DFT results

1. Hf<sub>5</sub>C<sub>4</sub>N (space group No. 71), (010) surface plane, 6.9 Å thick film: r²SCAN (remark: doubtful) electron work function 3.3 eV
2. beta-Cu<sub>3</sub>V<sub>2</sub>O<sub>8</sub>, S<sub>O</sub> defect (site 1 of 4), 1 of 16 replaced: PBEsol+DMFT (remark: not the ground state) long-time d-shell moment in the paramagnet (maximum over sites) 0.912 μ_B, largest instantaneous d-shell magnetic moment 0.982 μ_B
3. CdHg<sub>3</sub>ZnTe<sub>5</sub> (space group No. 160), (11-20) surface plane, 4.5 Å thick film: HSE electron affinity (EA) 3.3 eV
4. 4Hb-TaSe2 (space group P63/mmc), N substituting for Se (site 1 of 2), 1 in 24: HSE near-Fermi-level density of states (DOS, window half-width ≈ 0.4 eV) 0.456 states/eV per atom